| Formula | Method | Remark | kex,down per path (T = 25 °C) [s⁻¹] | kex,down per path (T = 100 °C) [s⁻¹] | kex,down per path (T = 250 °C) [s⁻¹] | kex,down per path (T = 400 °C) [s⁻¹] |
|---|---|---|---|---|---|---|
| isolated Nb(ads) at step B (triangular microfacet) of Ir(111) | transition-state theory on RPBE with r²SCAN+rVV10's prefactor | the same calculation in r2SCAN+rVV10 missed its lab check on barriers; the prefactor is assumed, and may be tenfold off | 90000 | 3e+06 | 1.6e+08 | 1.4e+09 |
| single Fe adatom at a close-packed step of Rh(100) | transition-state theory on r²SCAN+rVV10 with PBEsol's prefactor | this method missed its lab check on barriers; the program warned about an electronic state; the slab's magnetism may be an artefact; the prefactor is assumed, and may be tenfold off | 3e-06 | 0.013 | 180 | 36000 |